DFT results

When C4H8ClCuOS [P21/c] is calculated with r²SCAN+rVV10, the per-atom electron population of the occupied O(2p) states is 4.2, the band center ε_2p − E_VBM of occupied O states is -4.37 eV, the per-atom electron population of the occupied S(3p) states is 3.9, the band center ε_3p − E_VBM of occupied S states is -4.83 eV, the per-atom electron population of the occupied Cl(3p) states is 5.7 and the band center ε_3p − E_VBM of occupied Cl states is -3.11 eV.

We ran r2SCAN meta-GGA on Ta [P63/mmc] and found that its mean imaginary dielectric constant ε₂ due to interband transitions at wavelengths of 800 to 2500 nm is 43.

When Ra3Mn2IrO9 [R-3m] is calculated with HSE06 hybrid DFT, the computed E_gap is 0.00 eV.

We ran r2SCAN meta-GGA on Sr10Si6F [I-42m] and found that its bulk elastic modulus is 36 GPa.

We ran r²SCAN+rVV10 shifted to the HSE06 gap on CsPuP2S7 [P21/c] and found that its direct absorption onset at α = 1 μm⁻¹ is 3.20 eV, its computed absorption edge offset above Eg is 0.03 eV, its direct absorption onset at α = 10 μm⁻¹ is 5.09 eV, its α_direct at λ = 589 nm is 0.00 per μm and its maximum theoretical PV efficiency for a 0.5-micrometer-thick absorber (direct absorption only) is 1.9 %.

When Gd3FeAlS7 [P63] is calculated with r2SCAN meta-GGA, the Al–S nearest-neighbor distance is 2.23 angstrom, the Fe–S nearest-neighbor distance is 2.48 angstrom and the Gd–S nearest-neighbor distance is 2.79 angstrom.

We ran r2SCAN meta-GGA on Sr2Ag4Zn3 [Fmmm] and found that its shortest Zn–Zn distance is 2.74 angstrom, its Ag–Zn nearest-neighbor distance is 2.76 angstrom and its Sr–Ag nearest-neighbor distance is 3.18 angstrom.

When LaMgNi2Zn2 [P-3m1] is calculated with r2SCAN meta-GGA, the bulk elastic modulus is 85 GPa.